DFT results

Crystal, Space group, Functional, Hyperbolic spectral bandwidth Δ(ħω) [eV], avg. Im ε_inter for λ from 800 to 2500 nm
Mg5ZnGa6, "Immm, No. 71", r²SCAN, 0.00, 35
Sr2LaAg6, "P6/mmm, No. 191", r²SCAN, 0.00, 26
Pr7Ni3, "P63mc, No. 186", r²SCAN, 0.00, 53
Mg4In3Ga2, "C2/m, No. 12", r²SCAN, 0.00, 68
LaZn4Ga2, "Cmmm, No. 65", r²SCAN, 0.00, 29
Mg6PtIn2, "P-62m, No. 189", r²SCAN, 0.00, 55
Ca3Ag2InAl6, "R-3m, No. 166", r²SCAN, 0.00, 41
V4GeC2As, P-6m2, r²SCAN, 0.00, 42